Calculated properties

Ga4SnSb2Te (space group I-42m, tetragonal) by evGW0 => theoretical bandgap 0.80 eV
TlTaTeO6 (0001) surface (space group P312, trigonal) by r²SCAN (remark: may be polar) => E_surf 0.55 J/m²
BiZrO4 (space group P-1, triclinic) by derived from AMSET without the carriers' screening of phonons (r²SCAN's bands fitted to HSE06's, with spin-orbit coupling), and from the phonons' Boltzmann equation (r²SCAN) => peak n-type ZT at 900 K with the lattice thermal conductivity scaled from 300 K 0.127
Cu2SiTe2S (space group Cmc2_1, orthorhombic) by r²SCAN => bulk modulus B_0 65 GPa
cubic BaZrO3 (space group Pm-3m), gap: HSE06, wavelength: 450, height: 90 by r²SCAN with the gap of HSE06, with independent particles => highest principal refractive index n_max (450 nm) 2.11
AlGeO3 (space group P-31m), gap: G0W0 by the Bethe-Salpeter equation (on r²SCAN's bands) => E_b^BSE (lowest singlet exciton) 0.506 eV, splitting between the lowest singlet and the lowest bright exciton 0.000 meV, offset above S_1 of the lowest singlet exciton that is not optically dark 0.000 meV, total oscillator strength of the lowest bright exciton 3.37 per nm³, f_osc (first bright exciton, optimal polarization) 10.1 per nm³, energy of the lowest singlet exciton relative to the lowest triplet 527.1 meV
BaZnAsF (space group P4/nmm, tetragonal), temperature: 480 by r²SCAN => maximum directional lattice thermal conductivity at 480 K from the Boltzmann transport equation with r2SCAN 2.82 W/(m·K), average lattice thermal conductivity κ_L at 480 K without isotope scattering (Boltzmann transport equation, r2SCAN) 2.54 W/(m·K), four-phonon scattering fraction for heat-carrying modes at 480 K from the Boltzmann transport equation with r2SCAN 10.7 %, phonon mean free path at 50% cumulative lattice thermal conductivity at 480 K (BTE, r2SCAN) 14.0 nm, phononic thermal conductivity κ_ph parallel to the crystallographic a axis at 480 K from the BTE at the r2SCAN level 2.82 W/(m·K), lattice thermal conductivity along the b axis at 480 K (BTE, r2SCAN) 2.82 W/(m·K)
Sr6HfO8 (space group Fm-3m) by HSE06 => theoretical direct band gap 5.14 eV, ρ_calc 5.33 g/cm^3, E_hull (compound itself excluded from the hull) 11 meV/atom